Calculated properties

- LaYO$_2$I$_2$ (space group P4mm): r2SCAN+D4 mean atomic volume 25.4 Å³/atom
- LiCuF$_4$ (space group I4/mcm): r2SCAN+rVV10 mass density 3.97 g/cm3, decomposition energy (negative if stable) 93 meV/atom, cohesive energy E$_c$ 3.68 eV per atom
- Ni$_2$SbTe (space group P$\bar{6}$m2): r2SCAN+rVV10 heat of formation -0.22 eV per atom
- UCo (space group I213): r2SCAN meta-GGA calculated band gap 0.00 eV